Calculated properties

GaTlSSe, neutral selenium vacancy defect in a sheet, 36-atom simulation cell by DFT (PBE) -> thickness t measured between outermost atomic centres 5.293 Å, average outward breathing displacement of the defect's nearest neighbours -0.240 Å, maximum change in position of a host atom 0.906 Å
Al₄Ru₈NbTaTi₂ (No. 139) by PET-OMat-S (machine-learned potential) -> cell volume per atom 14.5 Å³/atom